DFT results

Crystal & Space group & observed & Theory & Formation energy per atom [eV/atom] \\
\hline
rhombohedral AgAu & #166 & Ag0.5Au0.5 (alloy, Fm-3m): formation enthalpy -0.95 kcal/mol (solid solution) & PET-OMat-S (machine-learned potential) & -0.05 \\